{"compound": "Bi2Po4Sr", "space_group": "No. 166", "method": "r2SCAN+rVV10", "magnetic moment per atom [μB/atom]": 0.0}
{"compound": "B6HfK2O12", "space_group": "No. 148", "method": "r2SCAN", "magnetic moment per atom [μB/atom]": 0.0}